First-principles data

- La1 O3 Y1 [P3m1, No. 156], +2.4% biaxial strain in (0001), no Poisson relaxation: PET-OMat-S (machine-learned potential) strain energy 17.08 meV/atom, mean in-plane normal stress in the tension-positive convention 7.030 GPa
- Al1 Ga1 O3 [Cm, No. 8], under biaxial strain of +2% in the (001) plane: PET-OMAD-S+D3(BJ) (machine-learned potential) strain energy 8.605 meV/atom, mean in-plane normal stress in the tension-positive convention 6.804 GPa
- CuAu-I ordered InGaAs2 [P-4m2], +1.6% biaxial strain in the (001) plane, other dimensions held: DFT-r2SCAN strain energy 5.525 meV/atom, mean in-plane normal stress in the tension-positive convention 2.138 GPa
- Mo1 O6 W1 [P4mm, No. 99], under biaxial strain of -2.4% in the (001) plane: PET-OMat-S (machine-learned potential) strain energy 21.09 meV/atom, mean in-plane normal stress in the tension-positive convention -9.480 GPa
- spinel ZnRh2O4, +2% biaxial strain in (001), no Poisson relaxation: CHGNet 0.3.0 (machine-learned potential) strain energy 8.515 meV/atom, mean in-plane normal stress in the tension-positive convention 5.563 GPa
- spinel CdIn2O4 [Fd-3m, No. 227], under biaxial strain of -3% in the (110) plane: CHGNet 0.3.0 (machine-learned potential) strain energy 12.23 meV/atom, mean in-plane normal stress in the tension-positive convention -4.425 GPa
- CoPt3Ni2Cu6 [Pmm2], +2.4% biaxial strain in the (100) plane, other dimensions held: EAM (force field) strain energy 14.74 meV/atom, mean in-plane normal stress in the tension-positive convention 7.689 GPa
- TaNb2N3 [P-6m2], +2.25% biaxial strain in the (0001) plane: PET-OMat-S (machine-learned potential) strain energy 23.80 meV/atom, mean in-plane normal stress in the tension-positive convention 14.55 GPa
- Nb1 Sb2 [C2/m, No. 12], under biaxial strain of -0.8% in the (010) plane: MACE-MPA-0 (machine-learned potential) strain energy 1.754 meV/atom, mean in-plane normal stress in the tension-positive convention -1.567 GPa
- Ag1 Zr2 [I4/mmm, No. 139], uniaxial [100] strain of -1%: MEAM (force field) strain energy 0.356 meV/atom, uniaxial stress σ (positive in tension) -0.545 GPa
- Ag1 Cr2 In1 O8 [I-4, No. 82], under biaxial strain of +1.6% in the (001) plane: PET-OMAD-S (machine-learned potential) strain energy 2.416 meV/atom, mean in-plane normal stress in the tension-positive convention 2.044 GPa
- rutile-type ZrO2 [P4_2/mnm, No. 136], under biaxial strain of +2.4% in the (100) plane: DFT-PBE strain energy 12.69 meV/atom, mean in-plane normal stress in the tension-positive convention 6.547 GPa
- Cd1 Te1, -3% biaxial strain in (001), no Poisson relaxation: DFT-PBEsol strain energy 19.58 meV/atom, mean in-plane normal stress in the tension-positive convention -3.073 GPa
- Ge1 Pb4 Se1 Te4 [R3m, No. 160], +1.6% biaxial strain in (0001), no Poisson relaxation: MACE-MPA-0 (machine-learned potential) strain energy 3.852 meV/atom, mean in-plane normal stress in the tension-positive convention 1.136 GPa
- Ge3 Si1 [P-6m2, No. 187], uniaxial [0001] strain of +1.5%: DFT (LDA) strain energy 2.452 meV/atom, uniaxial stress σ (positive in tension) 2.325 GPa
- rutile GeO2, uniaxial [001] strain of -1.2%: rSCAN strain energy 2.181 meV/atom, uniaxial stress σ (positive in tension) -5.901 GPa
- Al1 Cu3 In2 O6 [C2/m, No. 12], uniaxial [001] strain of +3%: PET-MAD-S 1.6 (machine-learned potential) strain energy 3.428 meV/atom, uniaxial stress σ (positive in tension) 3.067 GPa
- Ta1 W1 [P2/m, No. 10], under uniaxial strain of +1% in the [100] direction, other dimensions fixed: PET-MAD-S 1.6 (machine-learned potential) strain energy 1.492 meV/atom, uniaxial stress σ (positive in tension) 2.786 GPa
- h-YFeO3 [P6_3/mmc, No. 194], under biaxial strain of +3% in the (0001) plane: DFT (LDA) (remark: not the ground state; doubtful) strain energy 5.976 meV/atom, mean in-plane normal stress in the tension-positive convention 3.382 GPa
- In3NAs2 [Imm2], +2% biaxial strain in the (001) plane: PET-OMAD-S+D3(BJ) (machine-learned potential) strain energy 4.435 meV/atom, mean in-plane normal stress in the tension-positive convention 1.528 GPa
- BaPbZr2O6 [Pmm2], +1% uniaxial strain along [010]: DFT-PBEsol strain energy 0.978 meV/atom, uniaxial stress σ (positive in tension) 2.203 GPa
- Br1 K1 O3 [R3m, No. 160], uniaxial [1-100] strain of +2.4%: r2SCAN+D3(BJ) strain energy 1.166 meV/atom, uniaxial stress σ (positive in tension) 0.922 GPa
- Bi1 Li2 Nb1 O6 [R3, No. 146], +2% biaxial strain in (10-10), no Poisson relaxation: DFT-PBE strain energy 6.527 meV/atom, mean in-plane normal stress in the tension-positive convention 4.813 GPa
- Ge4 Sn1 Te5 [Cm, No. 8], under biaxial strain of +2.4% in the (001) plane: DFT-r2SCAN strain energy 8.078 meV/atom, mean in-plane normal stress in the tension-positive convention 1.838 GPa